DFT (PBEsol) run on AlSn11Ge16Te28 (Cm) finished: a = 14.72 angstrom, cell length b = 8.527 angstrom, c = 25.41 angstrom
DFT (r2SCAN) run on n = 2 Ruddlesden–Popper Sr3Ti2O7, K substitutional on Sr (12-fold site), 1 in 6 finished: a = 3.919 angstrom, c = 20.36 angstrom, average nearest-neighbor distance at the 12-coordinate dopant site = 2.797 angstrom, lattice volume change on a per-atom basis = 0.437 %
DFT (r2SCAN) run on CaCu6Sb4 (P3, trigonal) finished: a = 7.585 angstrom, c = 4.063 angstrom
DFT (r2SCAN) run on Ir5Pt (P4/mmm) finished: a = 2.726 angstrom, c = 11.62 angstrom, theoretical density = 22.24 g/cm³, average nearest-neighbor distance = 2.697 angstrom, separation of the closest pair of atoms = 2.683 angstrom
DFT (r2SCAN) run on Ni3Al8 (C2/m, monoclinic), Au substitutional on Ni (next to 12 Al), 1 in 9 finished: a = 8.482 angstrom, cell length b = 3.756 angstrom, c = 9.887 angstrom, average nearest-neighbor distance at the 12-coordinate dopant site = 2.774 angstrom, lattice volume change on a per-atom basis = 2.217 %
DFT (r2SCAN) run on AgIn (P6/mmm, hexagonal) finished: a = 5.739 angstrom, c = 4.797 angstrom
DFT (r2SCAN) run on La2Rh4AgSn3 (C222, orthorhombic), As substitutional on Sn (8-fold site), 1 in 9 finished: a = 6.270 angstrom, cell length b = 6.289 angstrom, c = 10.77 angstrom, average nearest-neighbor distance at the 8-coordinate dopant site = 2.848 angstrom, lattice volume change on a per-atom basis = -0.999 %
DFT (PBEsol) run on tetragonal perovskite KNbO3, Ca substitutional on K, 1 in 8 finished: a = 3.984 angstrom, average nearest-neighbor distance at the 12-coordinate dopant site = 2.756 angstrom
hybrid DFT (HSE06) run on PbFe2HfO6 (Amm2), H substituting for O (next to 1 Fe and 1 Hf), 16.7% H (remark: not the ground state) finished: a = 6.924 angstrom, cell length b = 5.861 angstrom, c = 8.872 angstrom, average nearest-neighbor distance at the 2-coordinate dopant site = 1.957 angstrom, lattice volume change on a per-atom basis = 0.222 %
DFT (PBEsol) run on Li2TiF6 (P-31m, trigonal) finished: a = 4.876 angstrom, c = 4.429 angstrom, theoretical density = 3.200 g/cm³, average nearest-neighbor distance = 1.911 angstrom, avg. distance from Li to its 6 NNs = 2.016 angstrom; vs observed: a = 4.88, c = 4.55 Å (Li2ZrF6 type, high-pressure phase)
r²SCAN+D3(BJ) run on NiV2Se6 (C2/m, monoclinic) finished: a = 12.34 angstrom, cell length b = 3.218 angstrom, c = 10.05 angstrom, theoretical density = 5.958 g/cm³, average nearest-neighbor distance = 2.388 angstrom, conventional-cell β = 117.6 °
DFT (r2SCAN) run on Sr2ZnGa2 (C2/m, monoclinic) finished: a = 10.96 angstrom, cell length b = 4.776 angstrom, c = 11.33 angstrom